Calculated properties

## rhombohedral PbCdTe₂ (R3̄m, No. 166), neutral Pb vacancy (V_Pb), 28-atom cell, from the pure elements
DFT-r2SCAN results
remark: doubtful: it includes the strain energy of another functional's geometry
defect formation energy: 1.5 eV